a-Si3N4 slab terminated by NH2 (4.3 nm⁻²) and NH (4.3 nm⁻²), reaction N-H* + Hf(NMe2)4 → N-Hf(NMe2)3* + HNMe2 (Hf(NMe2)4 = tetrakis(dimethylamido)hafnium) at a full inhibitor layer of butyltrihydroxysilane (bound by Si(nBu)(OH)3 + NH2* → SiC4H11O3* + NH3; 3.4 per nm²), less one molecule per cell,, 1.16 nm² cell | rev-vdW-DF2//r2SCAN+rVV10 (remark: not checked against measurements; an unconfirmed saddle; its edge-sharing tetrahedra may be unusually reactive; one patch of a glass that a learned potential made; the reference layer relaxed to a lower form; the slab has a lower form) | energy of the transition state with respect to the separated reactants 0.49 eV | ΔE‡ (from the adsorbed state) 1.69 eV | transition-state destabilization by the inhibitor (positive if raised), inhibited minus uninhibited surface at their respective best sites 1.12 eV
the reaction Ta(N(CH3)2)5(NH3)* → Ta(N(CH3)2)5* + NH3* on N-terminated ε-TaN(10-11) | harmonic transition-state theory on RPBE//rev-vdW-DF2 | base-10 logarithm of the forward reaction rate constant in s⁻¹ at 200 °C 13.0 | base-10 logarithm of the forward reaction rate constant in s⁻¹ at 300 °C 13.1 | base-10 logarithm of the forward reaction rate constant in s⁻¹ at 400 °C 13.1 | base-10 logarithm of the per-site reverse rate constant in s⁻¹ at 300 °C and unit coverages -8.8
Zr(NMe2)4 adsorbed on bare amorphous InGaZnO4, coverage 0.86 per nm², intact | r2SCAN+rVV10 (remark: partly dissociated, with a bond stretched by over 18%; one small patch, and a learned potential made the glass) | largest Δd(C-H) on adsorption -0.011 Å
the gas-phase dissociative ionization e⁻ + InH3(OMe2) → InH3 + Me2O⁺ + 2 e⁻ | PBE0-D3(BJ)//ωB97X-D3(BJ) (remark: not checked against measurements) | thermochemical threshold at 0 K 10.11 eV
reaction Ti(C6H6)2* → Ti(cyclo[CCHCHCHCHCH])(C6H6)* + H* on Si-terminated C54-TiSi2(111) | RPBE//rev-vdW-DF2 (remark: this method puts whole depositions too far uphill) | energy change of the surface reaction, each species adsorbed on its own -0.19 eV
hydroxylated monoclinic HfO2(-111), with 2.3 terminal OH and 2.3 bridging OH per nm², reaction O-H* + Hf(MeCp)2Me(OMe) → O-Hf(MeCp)2Me* + MeOH (first ligand exchange), 1.31 nm² cell | rev-vdW-DF2//r2SCAN+rVV10 (remark: r2SCAN+rVV10 missed its lab check on barriers; a lower path may exist) | transition-state energy relative to the adsorbed state 0.43 eV | E_TS − E(separated reactants) -0.65 eV | activation energy of the reverse reaction starting from an intermediate 0.26 eV | E_a,overall incl. desorption (largest energy increase from any state to a later one) 0.49 eV
the aqueous cleavage of the Si-N bond of SiH(OH)2-NHSiH3 (a cluster model of silicon nitride) by water, 3 further explicit waters, in pure water, an alternative to the lowest path found, associative path | ωB97M-V/SMD//B3LYP-D4 (remark: this method missed its lab check; ωB97M-V's Si-N barriers are far below those from measured etch rates) | largest free energy barrier at 25 °C measured from the reactants or any preceding minimum 86.9 kJ/mol
Si–H oxidation in Si(SiH3)(OH)2–H (Si cluster model) by CH3CO3H(aq), 3 further explicit waters, etchant at 1 mol/L, an alternative to the lowest path found, one-step oxidation | ωB97M-V/C-PCM//B3LYP-D4 (remark: this method missed its lab check; probably too high, as this functional overestimates saddles with a long O-O bond) | largest free energy barrier at 25 °C measured from the reactants or any preceding minimum 125.3 kJ/mol
Cu(111) (clean surface), tetrakis(tert-butoxo)hafnium adsorbed, 1.48 nm² cell | r2SCAN+rVV10 | shortest distance from the molecule's Hf to the surface's Cu 2.94 Å | shortest distance from the molecule's O to the surface's Cu 2.05 Å | maximum fractional increase in the molecule's Hf-O bond length upon adsorption 10 % | net Bader charge of the adsorbed molecule -0.10 e
1H-CaAlSi (P-6m2), r2SCAN structure | PBEsol | (ρ₀λ)_a, constant mean free path 15.8 ×10⁻¹⁶ Ω m² | ρλ along the c axis at constant λ 24.0 ×10⁻¹⁶ Ω m² | resistivity times electron mean free path (same λ for all states, from the directional mean of the conductivity) 17.8 ×10⁻¹⁶ Ω m²
the gas-phase ion-pair formation e⁻ + GeCl(OEt) → GeCl⁻ + OEt⁺ (rearranged) + e⁻ | CCSD(T)//ωB97X-D3(BJ) (remark: not checked against measurements) | thermochemical threshold at 0 K 9.03 eV
HfO2 film on the Ga-terminated GaAs(001) substrate, model's 24 Hf atoms bonded to six O in the amorphous HfO2 in a stack | PBEsol on HSE06 geometries (remark: atoms' shifts narrowly missed their lab check; one small model of the interface; the frozen core made Hf's shifts 21% too large in test molecules) | average Hf 4f binding-energy shift in the initial-state approximation, referenced to the mean of the hafnium atoms inside the amorphous HfO2 -0.04 eV | lowest initial-state Hf 4f BE shift with respect to the average line position inside the a-HfO2 -0.58 eV | maximum Hf 4f binding-energy shift in the initial-state approximation, referenced to the mean in the amorphous HfO2 interior 0.37 eV
star-C4 adsorbed on Si-terminated NbSi2(10-12), star-C4: three bare carbon atoms around a fourth | rev-vdW-DF2 (remark: this method missed its lab check) | formation energy with CH4(g) and H2(g) as reference states 5.86 eV
bare W(110), surface W atom (bonded to 10 W, and to Cl of the adsorbate; level with the adsorbate-free surface's top heavy atom; one of 3 alike) beside the adsorbed product of the step SiH2Cl2 → SiH2Cl* + Cl*, coverage 0.88 per nm² | r2SCAN ΔSCF on r2SCAN+rVV10 geometries (remark: its lab check passed, but had no case like this; the product may have lower forms) | W 4f7/2 binding energy (referenced to the Fermi level, calibrated to one measured line) 31.26 eV | W 4f7/2 CLS relative to the substrate component -0.13 eV | initial-state part of BE(W 4f7/2) − BE(substrate W 4f7/2) 0.06 eV | relaxation contribution to the W 4f7/2 chemical shift with respect to the substrate peak -0.19 eV
monoclinic ZrO2 (P21/c), interstitial carbon, charge +1, spin 1/2, about C1 symmetry, nucleus: Zr with 7 O at 2.04 to 2.26 Å, 3.02 Å from the atom with the most spin | DD-PBE0 on HSE06 geometries (remark: this charge is never the stable one; the isotropic part lacks core polarization) | ⁹¹Zr dipolar hyperfine term T (A∥ = a_iso + 2T) -2.55 MHz
gaseous B(SiH3)Cl2, name: dichloro(silyl)borane | ωB97X-D3(BJ) | B Hirshfeld charge 0.07 e | net Hirshfeld charge of the SiH3 fragment 0.03 e | Hirshfeld charge per Cl atom -0.05 e
inward O diffusion at Ru(0001), the most weakly bound atom of an adsorbed layer of 5.2 O atoms/nm² (3 per cell), with the others left on the surface, from its most stable site up to 2.15 Å deep to that 2.15 to 4.3 Å deep | RPBE on rescaled rev-vdW-DF2 geometries (remark: not checked against measurements) | overall energy barrier without zero-point correction 2.00 eV
Cu2O(100) with 5.6×10¹⁴ cm⁻² bridging OH (copper native oxide model), reaction Ru(EtCp)2 → C14H17Ru* + H* (by C-H scission; Ru(EtCp)2 = bis(ethylcyclopentadienyl)ruthenium) at a full inhibitor layer of aniline (bound by aniline + OH* → C6H6N* + H2O; 4.2 per nm²), 1.43 nm² cell, gas at 10 Pa | transition-state theory on rev-vdW-DF2//r2SCAN+rVV10 (remark: not checked against measurements; a surface atom is drawn up, over an unknown barrier; from a constrained structure, not a true saddle; the final products' energy is unknown; with estimated vibrations) | log10(net TOF / s⁻¹) at 150 °C, without competing reactions -33.8 | log10(net TOF / s⁻¹) at 250 °C, without competing reactions -27.5 | log10(net TOF / s⁻¹) at 350 °C, without competing reactions -23.1
reaction 31 Ni(tmeda)Cl2(g) + 12 SiCl4(g) + 55 H2(g) → Ni31Si12(s) + 31 tmeda(g) + 110 HCl(g), tmeda: tetramethylethylenediamine | ωB97M-V with measured sublimation enthalpies and rev-vdW-DF2's formation energy of the solid (remark: this method missed its lab check) | ΔH_298K for the reaction 51.53 eV
first transition state in the aqueous cleavage of the Si-N bond of Si(NH2)3-N(SiH3)2 (a cluster model of silicon nitride) by water (helped by H2PO4⁻), 3 further explicit waters, etchant at 1 mol/L, associative path; at this point: Si-O forms | ωB97M-V/SMD//B3LYP-D4 | Si–N(leaving group) Wiberg bond index 0.77 | IAO partial charge of the central Si 1.75 e | IAO atomic charge on the departing N atom -1.32 e | Si-O Wiberg bond order (forming bond) 0.05
α-cristobalite SiO2(101) with 4.9 single silanols per nm², reaction O-Mg(C5H5)* + NH3 → O-Mg(NH2)* + CpH (co-reactant's ligand exchange; following O-H* + MgCp2 → O-Mg(C5H5)* + CpH; the grafted Mg is bonded to one O and one OH of the surface), 1.63 nm² cell | transition-state theory on RPBE//r2SCAN+rVV10 (remark: r2SCAN+rVV10 missed its lab check on barriers) | log10 of the rate coefficient in s⁻¹ for crossing the barrier out of the adsorbed state at 400 °C 4.9
Ni(CO)4 on the bare NiAl(110) surface, coverage 1.08 per nm², reacted: split into NiC3O3 (on Al and Ni) and CO (on Ni), 1 Ni-C bond opened | r2SCAN+rVV10 (remark: this method missed its lab check; other products may be lower) | reactive adsorption energy relative to the gas-phase molecule (negative = exothermic) -2.48 eV
NiSi (Pnma), random vacancies on the Si sublattice, 6.2 per 100 lattice sites, or 12% of the Si sites | PBEsol (remark: many defects may have changed form on relaxing; a cell changed shape, which a film might not allow) | root-mean-square displacement of atoms from their ideal lattice positions 0.23 Å | largest principal strain against the perfect crystal at equal volume (in any cell, uncertain by up to 2 points) 9.8 %
gas-phase dissociative ionization e⁻ + WCp2H2 → WCp2H + H⁺ + 2 e⁻ | PBE0-D3(BJ)//ωB97X-D3(BJ) (remark: not checked against measurements) | thermochemical threshold at 0 K 16.65 eV